Computed values

At the PBEsol level, a neutral vanadium monovacancy (v_V) in monoclinic V2TaNb2C5 in #12 (calculated in a cell of 30 atoms) shows an average displacement of first-nearest-neighbor atoms away from the defect site of 0.053 angstrom and a maximum host-atom displacement Δr_max of 0.142 angstrom.